According to HISS, a neutral Sc vacancy (VSc) in ZrSc$_2$MgO [No. 123] (40-atom cell) has a density of states within about 0.4 eV of the Fermi level of 0.483 states/eV per atom.

At the optB86b-vdW level, fluorite-type platinum dialuminide [No. 225] shows a density of states within about 0.4 eV of the Fermi level of 0.388 states/eV per atom.

According to vdW-DF2, Te incorporated on the Sb sublattice (TeSb) in In$_4$N$_2$PSb [No. 38] (1 in 4) has a density of states within about 0.4 eV of the Fermi level of 0.187 states/eV per atom.

At the r²SCAN level, a neutral O interstitial (O$_{\mathrm{i}}$) in W$_3$V$_2$N$_5$ [No. 8] (30-atom cell) shows a density of states within about 0.4 eV of the Fermi level of 0.443 states/eV per atom.

At the PBEsol level, Zr incorporated on the vanadium sublattice (Zr$_{\mathrm{V}}$) in vanadium aluminium carbide MAX phase [No. 194] (1 in 16) shows a density of states within about 0.4 eV of the Fermi level of 0.538 states/eV per atom.

According to LDA, a neutral Cu vacancy (VCu) in Cu$_2$AuGeTe$_4$ [No. 121] (32-atom cell) has a density of states within about 0.4 eV of the Fermi level of 0.502 states/eV per atom.

At the r²SCAN level, a neutral Pt vacancy (VPt) (13-fold site) in Pt$_8$SrBaB$_2$ [No. 191] (36-atom cell) shows a density of states within about 0.4 eV of the Fermi level of 0.464 states/eV per atom.

According to HSE06, neutral antisite Ru on the Ir sublattice (RuIr) (14-fold site) in Al$_4$NiIr$_2$Ru [No. 99] (32-atom cell) has a density of states within about 0.4 eV of the Fermi level of 0.171 states/eV per atom.

According to PBEsol, a neutral Zn vacancy in BaZn2AlGe [I4mm] (25-atom cell) has a density of states within about 0.4 eV of the Fermi level of 0.351 states/eV per atom.

At the BEEF-vdW level, Ti$_3$Zr$_4$N$_7$ [No. 2] shows a density of states within about 0.4 eV of the Fermi level of 0.394 states/eV per atom.

At the vdW-DF-cx level, Al$_3$Ga$_4$ZnCa$_2$ [No. 115] shows a density of states within about 0.4 eV of the Fermi level of 0.236 states/eV per atom.

According to r²SCAN, SnPtNi [No. 11] has a density of states within about 0.4 eV of the Fermi level of 0.553 states/eV per atom.

At the r²SCAN level, Ti incorporated on the Co sublattice (TiCo) in full-Heusler AlFeCo$_2$ (1 in 16) (remark: doubtful) shows a density of states within about 0.4 eV of the Fermi level of 0.342 states/eV per atom, a spin polarisation near the Fermi level of 0.82 %, a net spin moment of the cell of 40.62 μB and a largest spin moment on one atom of 3.031 μB.

According to HSE06, a neutral Ga-on-Si antisite in Sc3NiGa3Si2 [P31m] (27-atom cell) has a density of states within about 0.4 eV of the Fermi level of 0.335 states/eV per atom.

According to PBEsol, a neutral Co-on-V antisite in VCo6Ge [P4/mmm] (32-atom cell) (remark: doubtful) has a density of states within about 0.4 eV of the Fermi level of 1.321 states/eV per atom, a spin polarisation near the Fermi level of -40.70 %, a net spin moment of the cell of 23.23 μB and a largest spin moment on one atom of 1.577 μB.

According to HISS, vanadium incorporated on the Nb sublattice (site 2 of 2) in SnNb$_3$S$_6$ [No. 182] (1 in 12) has a density of states within about 0.4 eV of the Fermi level of 0.263 states/eV per atom.

At the SOGGA level, Nb incorporated on the Al sublattice (NbAl) in Heusler AlCo$_2$Ti (25% Nb) shows a density of states within about 0.4 eV of the Fermi level of 0.858 states/eV per atom, a spin polarisation near the Fermi level of 20.45 %, a net spin moment of the cell of 4.955 μB and a largest spin moment on one atom of 0.660 μB.

At the optB88-vdW level, I incorporated on the Te sublattice (ITe) (site 1 of 2) in Mo$_3$NbSe$_6$Te$_2$ [No. 156] (1 in 8) shows a density of states within about 0.4 eV of the Fermi level of 0.350 states/eV per atom.

At the PBEsol level, Sb substituting for S in UPS [P4/nmm] (6.25% Sb) shows a density of states within about 0.4 eV of the Fermi level of 1.640 states/eV per atom, a spin polarisation near the Fermi level of 59.50 %, a net spin moment of the cell of 30.31 μB and a largest spin moment on one atom of 1.663 μB.

At the r2SCAN+SOC level, Mg8LaSb6 [R-3] shows a density of states within about 0.4 eV of the Fermi level of 0.223 states/eV per atom.

At the r²SCAN level, La$_2$Ba$_2$SbAs [No. 63] shows a density of states within about 0.4 eV of the Fermi level of 0.960 states/eV per atom, a shear modulus (Hill average) of 17.03 GPa, a Young's modulus (Hill average) of 44.13 GPa, an energy of mixing from BaLaSb and BaLaAs in the I4/mmm structure of 15.77 meV/atom, a Poisson's ratio (Hill average) of 0.295 and a longitudinal speed of sound in a polycrystal of 3.203 km/s.

According to r²SCAN, Ag$_4$PdSr [No. 216] (remark: doubtful: the average over energy may be far from the value at the Fermi level itself, and can even change the other way) has a density of states within about 0.4 eV of the Fermi level of 0.280 states/eV per atom.

At the optB88-vdW level, In incorporated on the Ge sublattice (InGe) (4-fold site) in SnZn$_4$La$_2$Ge$_3$ [No. 21] (1 in 9) shows a density of states within about 0.4 eV of the Fermi level of 0.416 states/eV per atom.

According to PBEsol, neutral interstitial Sr (Sr$_{\mathrm{i}}$) in CuSr$_2$Ba$_2$ [No. 123] (30-atom cell) (remark: doubtful: the cell, or its vacuum, may be too small for this result) has a density of states within about 0.4 eV of the Fermi level of 1.248 states/eV per atom.

According to vdW-DF-cx, As incorporated on the Ge sublattice (AsGe) in ordered Sn$_{0.4}$Ge$_{0.2}$Si$_{0.4}$ [No. 12] (1 in 6) has a density of states within about 0.4 eV of the Fermi level of 0.288 states/eV per atom.

According to SOGGA, Pt2CuAl [P4/mmm] has a density of states within about 0.4 eV of the Fermi level of 0.211 states/eV per atom.

According to r2SCAN+SOC, a neutral Pd vacancy (VPd) (next to 4 Hf and 8 Pd) in Cu$_2$Pd$_5$Hf [No. 12] (32-atom cell) has a density of states within about 0.4 eV of the Fermi level of 0.289 states/eV per atom.

According to r2SCAN+D3(BJ)-ATM, Sr substituting for La in LaScC [Pmmn] (1 in 12) has a density of states within about 0.4 eV of the Fermi level of 0.770 states/eV per atom.

According to PBEsol, a neutral vanadium vacancy (Vac$_{\mathrm{V}}$) in VTaN [No. 156] (27-atom cell) has a density of states within about 0.4 eV of the Fermi level of 0.501 states/eV per atom.

At the r2SCAN+SOC level, Al incorporated on the Pt sublattice (Al$_{\mathrm{Pt}}$) in Cr3Si-type PtV$_3$ (12.5% Al) shows a density of states within about 0.4 eV of the Fermi level of 1.017 states/eV per atom.

At the optB88-vdW level, a neutral La vacancy (VLa) in RhLaAsO [No. 129] (32-atom cell) shows a density of states within about 0.4 eV of the Fermi level of 0.379 states/eV per atom.

According to MS-B86bl, neutral antisite Ga on the Zn sublattice (GaZn) in Ga$_2$ZnSc$_3$ [No. 123] (24-atom cell) has a density of states within about 0.4 eV of the Fermi level of 0.541 states/eV per atom.